- La4SbS3 (Pmmm, No. 47): r2SCAN calculated band gap 0.0 eV
- CsIF6 (R-3, No. 148): HLE16 calculated band gap 4.5 eV
- Sc2Au6In (C2/m): PBEsol calculated band gap 0.0 eV
- Sn2NiF6 (P-3), sheet, 1 layer: HSE06 calculated band gap 4.9 eV
- Al4Ni3Co3Ta2 (I4/mmm, No. 139): HSE12s calculated band gap 0.0 eV
- Au3La3As2PH3 (R3, No. 146): HSE06 calculated band gap 0.7 eV
- PdFeHf2Sb2 (I-42d, No. 122): DD-r2SCANH+SOC calculated band gap 1.2 eV
- ordered Hf0.5Zr0.5Zn2 (Immm, No. 71), (100) face, 8.5 Å thick film: PBEsol calculated band gap 0.0 eV